Calculated properties

| formula | system | theory | remark | reaction threshold energy from thermochemistry at 0 K [eV] |
|---|---|---|---|---|
| dissociative electron attachment to gas-phase SnO yielding O⁻ and Sn | - | B2GP-PLYP-D3(BJ)//ωB97X-D3(BJ) | not checked against measurements; an atom's spin-orbit lowering may be too small | 4.14 |
| the gas-phase dissociative electron attachment e⁻ + AlH(NH2)2 → AlH(NH2)⁻ + NH2 | - | r2SCAN-D4//ωB97X-D3(BJ) | not checked against measurements | 3.54 |
| gas-phase dissociative ionization e⁻ + WO2Me2 → WO2Me⁺ + CH3 + 2 e⁻ | - | r2SCAN-D4//ωB97X-D3(BJ) | not checked against measurements | 11.99 |
| the gas-phase dissociative electron attachment e⁻ + BCl2(Me-amd) → BCl(Me-amd) + Cl⁻ | Me-amd: N,N'-dimethylacetamidinato | B2GP-PLYP-D3(BJ)//ωB97X-D3(BJ) | not checked against measurements | 0.91 |
| the gas-phase ion-pair formation e⁻ + Mo(NtBu)(NMe2) → Mo(NMe2)⁻ + NtBu⁺ (rearranged) + e⁻ | - | B2GP-PLYP-D3(BJ)//ωB97X-D3(BJ) | not checked against measurements; spin-contaminated | 10.57 |
| gas-phase dissociative ionization e⁻ + MoCpCl2 → MoCl2⁺ + Cp + 2 e⁻ | - | r2SCAN-D4//ωB97X-D3(BJ) | not checked against measurements | 12.19 |
| fragmentation of gaseous Co(CO)(NO)(OH2) into Co(CO)(OH2) and NO⁻ upon electron capture | - | r2SCAN-D4//ωB97X-D3(BJ) | not checked against measurements | 1.97 |
| gas-phase dissociative ionization e⁻ + Ir(MeCp)(chd) → Ir(MeCp)⁺ + chd + 2 e⁻ | chd: 1,3-cyclohexadiene | B2GP-PLYP-D3(BJ)//ωB97X-D3(BJ) | not checked against measurements | 11.38 |
| electron-attachment-induced OH loss from gas-phase Si(OH)2 giving Si(OH)⁻ | - | B2GP-PLYP-D3(BJ)//ωB97X-D3(BJ) | not checked against measurements | 4.98 |
| gas-phase dissociative ionization e⁻ + AlH(NEtMe) → Al(NEtMe)⁺ + H + 2 e⁻ | - | PBE0-D3(BJ)//ωB97X-D3(BJ) | not checked against measurements | 9.39 |
| gas-phase dissociative ionization e⁻ + B(OiPr) → B + OiPr⁺ (rearranged) + 2 e⁻ | - | CCSD(T)//ωB97X-D3(BJ) | not checked against measurements | 11.95 |
| the gas-phase dissociative electron attachment e⁻ + Si(vinyl)F → Si(vinyl)⁻ + F | - | r2SCAN-D4//ωB97X-D3(BJ) | not checked against measurements | 4.83 |